Simulation summary

α-cristobalite SiO₂(101) surface with 4.9 single silanol groups per nm², Cl atom (in Cl2HO3Si; bonded to Si; one of 2 alike) of the adsorbed product of the step O-SiHCl2* + O3 → O-SiCl2(OOOH)* (earlier: SiHCl3 binds at O-H and loses Cl as HCl), coverage 0.61 per nm² by r2SCAN on r2SCAN+rVV10 geometries (remark: the product may have lower forms) => Bader charge on Cl in the ground state -0.73 e, final-state Bader charge of Cl, including the core-hole charge 0.06 e, change in adsorbate Bader electron population from the ground state to the core-hole state (overestimates electron transfer) 0.09, range of initial-state Cl 2p3/2 core-level shifts among like atoms (max − min) 0.18 eV
hydrogen-passivated Ge(111) surface with one H per outermost Ge atom, Cl atom (in ClMoO2; bonded to Mo) of the adsorbed product of the step Ge-H* + MoO2Cl2 → Ge-MoO2Cl* + HCl, coverage 0.80 per nm² by r2SCAN on r2SCAN+rVV10 geometries (remark: the product may have lower forms) => Bader charge on Cl in the ground state -0.51 e
pristine monoclinic HfO₂(1̄11), Cl atom (bonded to Mo, and to Hf of the surface; Cl-Mo 2.69 Å, Cl-surface Hf 2.54 Å) of intact adsorbed MoOCl4, coverage 0.76 per nm² by r2SCAN on r2SCAN+rVV10 geometries => Bader charge on Cl in the ground state -0.66 e, final-state Bader charge of Cl, including the core-hole charge 0.03 e, change in adsorbate Bader electron population from the ground state to the core-hole state (overestimates electron transfer) 0.19